Simulation summary

Within r2SCAN, NiLaO3 (R-3c) is found to have an electronic density of states near the Fermi level (within about 0.4 eV) of 0.275 states/eV per atom.
The (010) surface of ZnBeS2 (Pmc21) (slab thickness = 12.5 Å) was studied in r2SCAN+D3(BJ), where its computed energy gap equals 3.6 eV.